- hydroxylated anatase TiO2(001) with 4.7 terminal OH/nm², reaction O-H* + O-Ti(C5Me5)(OMe)2* → (O)2Ti(C5Me5)(OMe)* + MeOH (later ligand exchange; following O-H* + Ti(C5Me5)(OMe)3 → O-Ti(C5Me5)(OMe)2* + MeOH; the grafted Ti is bonded to one O of the surface), A = 1.28 nm² per surface cell: r2SCAN+rVV10 d(Ti-O) of the new bond, product 1.84 Å